Calculated properties

* gaseous HfF2(NMe2)2, name: bis(dimethylamido)difluorohafnium: PBE0-D3(BJ)//ωB97X-D3(BJ) (remark: not checked against measurements; the ion is at best metastable) anion vertical detachment energy 1.23 eV
* a-InGaZnO (In:Ga:Zn = 1:1:2), Zn atom (neighbours O at 1.94, 1.95 and 1.99 Å; nearest metal Ga at 2.94 Å; 1.75 Å from the defect) with the most spin in its sphere at an O vacancy (charge +1; the missing O was bonded to 1 In and 2 Zn; nearest metals Zn at 1.7 Å, Zn at 2.2 Å, In at 2.2 Å, Zn at 2.8 Å and In at 3.2 Å): LAK on r2SCAN geometries (remark: not checked against measurements; a learned potential made the glass; it may ionize in a larger cell; the isotropic part lacks core polarization; this form is never the stable one in HSE06) isotropic ⁶⁷Zn hyperfine coupling 299 MHz, principal ⁶⁷Zn hyperfine value (smallest in size) 289 MHz, principal ⁶⁷Zn hyperfine value (middle in size) 292 MHz, principal ⁶⁷Zn hyperfine value (largest in size) 317 MHz
* PtPb in P63/mmc, r2SCAN structure: r2SCAN with spin–orbit coupling + Boltzmann transport with a constant mean free path (remark: the same calculation in r2SCAN missed its lab check; the mean Hall coefficient's sign depends on the scattering that is assumed) apparent carrier density from the size of the mean Hall coefficient at 295 K 11.8 ×10²² cm⁻³, Hall mobility at 295 K per nm of mean free path 0.493 cm²/(V s)
* oxidation by aqueous H₂O₂ of the Si–H bond in SiGe modeled as a SiH(GeH₃)F–H cluster, 3 further explicit waters, etchant at 1 mol/L, multistep oxidation: r2SCAN-D4/SMD//B3LYP-D4 (remark: this method missed its lab check; the change with temperature is unreliable) log10 of the Eyring rate per bond in s⁻¹ (80 °C, 1 mol/L of etchant) 2.5
* amorphous InGaZnO₄ with a low mass density of 5.24 g cm⁻³, In atom (neighbours O at 2.02, 2.05, 2.15, 2.19 and 2.26 Å; nearest metal Ga at 2.88 Å), defect-free, quenched sample 6: r2SCAN ΔSCF (remark: not checked against measurements; a learned potential made the glass) core-level In 3d binding-energy shift (relative to its element's mean in the defect-free film) 0.24 eV
* Y single atom + V_S(top) + V_S(bottom), same column, in free-standing 1H-MoS₂ monolayer: r2SCAN+rVV10 (remark: this method missed its lab check) binding energy (at its deepest site, against the free atom, positive if bound) 5.49 eV, energy relative to the free atom (at the transition state for passing through) -0.49 eV, energy relative to bulk Y (at its deepest site) -1.16 eV, energy relative to bulk Y (at the transition state for passing through) 3.85 eV, energy relative to an adatom on the pristine sheet (at its deepest site) -2.85 eV, energy relative to an adatom on the pristine sheet (at the transition state for passing through) 2.15 eV
* a-SiN:H with 20 at.% H (Si₄₄N₆₂H₂₆ model), one Kr atom, at one cell's bottleneck, in a ring of 7 Si and 7 N atoms, centred 1.71 Å from the nearest atom of the undisturbed glass, closest contact Kr to H 2.42 Å: r2SCAN+rVV10 (remark: the glass is a bond-switching model; bonds of the glass change) length of the hop over the barrier 5.9 Å, largest net move of an atom of the glass in the hop over the barrier 1.1 Å, barrier of that single hop from its shallower side (at coarser settings) 1.92 eV, barrier of that single hop from its deeper side (at coarser settings) 2.63 eV
* IrSi in Pnma, interstitial Si: DFT (PBEsol) (remark: not checked against measurements; the perfect crystal would probably distort at 0 K; the crystal distorts easily, so it may depend on the cell; may not be converged with the cell's size) effective formation energy (stoichiometric crystal at 300 °C) 2.93 eV
* bare Ru(0001), reaction Hf(NO3)4 → HfN4O12* (with its ring open) at a full inhibitor layer of aniline (bound by aniline → C6H6N* + ½ H2; 1.9 per nm²), less one molecule per cell,, 1.57 nm² cell: optB88-vdW//r2SCAN+rVV10 (remark: not checked against measurements; from a constrained structure, not a true saddle) transition-state energy (relative to the separated reactants) -3.70 eV
* niobium phosphide in I4₁md, isolated [100] wire in vacuum, 0.99 nm in diameter,, 16 atoms per repeat, as Nb8P8: PBEsol on rescaled r2SCAN geometries (remark: this method missed its lab check on elements' work functions) work function 4.39 eV
* dissociative (e,2e) reaction of gas-phase GeH(SiH₃) leading to neutral Ge(SiH₃) and the H⁺ ion: B2GP-PLYP-D3(BJ)//ωB97X-D3(BJ) (remark: not checked against measurements) thermochemical threshold energy at 0 K 16.39 eV
* gas-phase dissociative ionization e⁻ + SiH3(dmp) → SiH2(dmp) + H⁺ + 2 e⁻, dmp: 3-dimethylaminopropyl: CCSD(T)//ωB97X-D3(BJ) (remark: not checked against measurements) thermochemical threshold energy at 0 K 17.45 eV
* oxygen interstitial (O_i) in a-In-Ga-Zn-O with In:Ga:Zn = 1:3:6, at a site where it rests at charge 0 as a peroxide ion, with O bonded to Zn at 1.97 Å, In at 2.19 Å, and O bonded to Ga at 1.86 Å, Zn at 2.13 Å, Zn at 2.23 Å, Fermi level at the conduction band minimum, against ½O2: DFT (r2SCAN) (remark: a learned potential made the glass; not checked against measurements, and a related check on crystals missed; a single hole may be bound too weakly; one site in one model; a lower form of another sort isn't counted) formation energy (charge -1) -0.54 eV
* diamond cubic silicon, In on a lattice site (In_{Si}), charge 0, spin 1/2, about Cs symmetry, nucleus: Si with 4 Si at 2.35 to 2.36 Å, 3.71 Å from the atom with the most spin, mean of 2 alike: DD-PBE0 on HSE06 geometries (remark: the cell is far too small for this state) net spin on the atom (in its Voronoi cell) 0.024 electrons
* gaseous Si(CF3)F2, name: difluoro(trifluoromethyl)silicon: B2GP-PLYP-D3(BJ)//ωB97X-D3(BJ) adiabatic electron affinity 2.63 eV
* gaseous InMe(NHMe), name: methyl(methylamido)indium: PBE0-D3(BJ)//ωB97X-D3(BJ) (remark: not checked against measurements) vertical ionization energy 7.25 eV, adiabatic ionization energy 6.13 eV, vertical electron affinity 0.99 eV, adiabatic electron affinity 1.44 eV, anion vertical detachment energy 1.66 eV